Formula  Space group  Theory  Formation energy per atom [eV atom⁻¹]
RbAl2PS6  I422  r2SCAN  -1.04
K6Mg5(CO3)8  R-3m, rhombohedral  r2SCAN+rVV10  -2.10
Ba3BiAs  R-3, rhombohedral  r2SCAN  -1.20
AlZrF6  Fm-3m, cubic  PBE  -3.39
Rb2AgBSe4  P-1, triclinic  r2SCAN+rVV10  -0.67
KCaScS3  P21/m, monoclinic  r2SCAN+rVV10  -2.16
RbMgSb  P-6m2, hexagonal  HSEsol  -0.54
AgLa2CuSe4  P21, monoclinic  r2SCAN  -1.54
Ir6PtB3  P-6m2, hexagonal  PBEsol  -0.15
CeZn6Al3  P6/mmm  r2SCAN  -0.22
K2Sc2SnS6  P-31m, trigonal  PBE  -1.39
BaW2O7  R-3m, rhombohedral  HSE06  -2.41